Crystal	Case	Theory	Remark	Result
dissociative electron capture by gaseous MoCl₂Br₃ to give MoClBr₃⁻ and atomic chlorine	-	B2GP-PLYP-D3(BJ)//ωB97X-D3(BJ)	not checked against measurements	thermochemical threshold energy at 0 K -0.63 eV
gaseous CF3Cl	name: chlorotrifluoromethane	ωB97M-V//ωB97X-D3(BJ)	-	Cl 3p share of the orbital emptied by vertical ionization 91 %; F 2p share of the orbital emptied by vertical ionization 8 %; root-mean-square radius of the orbital emptied by vertical ionization 1.3 Å
gaseous SiH2(PMe3)	name: dihydrido(trimethylphosphine)silicon	ωB97M-V without VV10//ωB97X-D3(BJ)	-	dipole moment 5.28 D
CH2CCHC adsorbed on Ru(10-11)	-	r²SCAN+rVV10//rev-vdW-DF2	the same calculation in rev-vdW-DF2 missed its lab check	formation energy (against CH4(g) and H2(g)) 3.34 eV